Compound & System & Theory & Remark & Reduction of the lattice thermal conductivity at 300 K [%] & Added thermal resistivity at 300 K [m K/kW] \\
\hline
4H-silicon carbide & point defect Na_{C}, 4H polytype, hexagonal C site, charge state +3, Na relaxed off-center, resembling a vacancy-interstitial pair, free-carrier scattering neglected, defect concentration 1×10²⁰ cm⁻³, directionally averaged & HSE06 (partly with r2SCAN force constants) + T-matrix and Boltzmann transport & the same calculation in r2SCAN missed its lab check on dopants that give free carriers; the defect's scattering is probably a little low; from a small supercell, whose images affect the defect strongly & 72 & 5.5 \\